{"formula": "TbDyAg₂S₄", "sg": "Cmm2", "xc": "r²SCAN shifted to the HSE06 gap", "refractive index extrapolated to infinite wavelength": 2.58, "optical dielectric constant": 6.67, "refractive index at 589 nm": 2.78, "long-wavelength birefringence": 0.084, "589 nm birefringence": 0.081, "direct-transition absorption onset at α = 1 × 10⁴ cm⁻¹ [eV]": 2.75}
{"formula": "Mn₄PdS₈", "sg": "C2/m", "xc": "r2SCAN", "theoretical band gap [eV]": 0.0}
{"formula": "W3TeO12", "sg": "P1", "xc": "r2SCAN", "single-crystal elastic constant C44 [GPa]": 66.2, "single-crystal elastic constant C55 [GPa]": 66.8, "single-crystal elastic constant C66 [GPa]": 113, "single-crystal elastic constant C14 [GPa]": 30.2, "single-crystal elastic constant C15 [GPa]": 0.4, "single-crystal elastic constant C16 [GPa]": -2.2}
{"formula": "BiPtTe", "sg": "P213", "xc": "r²SCAN+rVV10", "reflectance at 450 nm [%]": 57, "reflectance at 550 nm [%]": 52, "reflectance at 633 nm [%]": 55, "reflectance at 650 nm [%]": 55}
{"formula": "Ba₂SrMg₂", "sg": "Cmmm", "xc": "r2SCAN", "shortest Sr–Mg bond length [Å]": 3.62, "shortest Ba–Mg bond length [Å]": 3.76}
{"formula": "Sr₂PdCuSb₂", "sg": "P-6m2", "xc": "r²SCAN+rVV10", "unscreened Drude plasma frequency ħω_p [eV]": 3.49, "lowest bare plasma energy over all polarisations [eV]": 0.21, "ħω of the lowest plasmon [eV]": 1.38, "extent of the optically clear region above the plasmon energy [eV]": 0.00, "total solar absorptance of an opaque surface [%]": 57, "T_lum (film thickness 10 nm) [%]": 38}
{"formula": "RhIBr₂", "sg": "C2/m", "xc": "r²SCAN+rVV10 shifted to the HSE06 gap", "refractive index extrapolated to infinite wavelength": 2.62, "optical dielectric constant": 6.86, "refractive index at 589 nm": 3.00, "long-wavelength birefringence": 0.262, "589 nm birefringence": 0.357, "direct-transition absorption onset at α = 1 × 10⁴ cm⁻¹ [eV]": 2.44}
{"formula": "LaTaNbGe₂", "sg": "I-4m2", "xc": "r2SCAN", "formation energy [eV per atom]": -0.6}
{"formula": "NiRhZnIn", "sg": "F-43m", "xc": "r2SCAN", "local magnetic moment on Ni [μ_B]": 0.15, "local magnetic moment on Rh [μ_B]": 0.08}
{"formula": "NbVIr₂", "sg": "P4/mmm", "xc": "r2SCAN", "net magnetic moment μ [Bohr magnetons per atom]": 0.0}
{"formula": "Na₃Y₂US₆", "sg": "C2/m", "xc": "r2SCAN", "Y-site Vzz [×10²¹ V/m²]": 1.34, "electric field gradient asymmetry η at the yttrium nucleus": 0.09}
{"formula": "NaHoP₂O₇", "sg": "P2₁/c", "xc": "r2SCAN", "energy offset between the first and second valence bands [eV]": 0.00}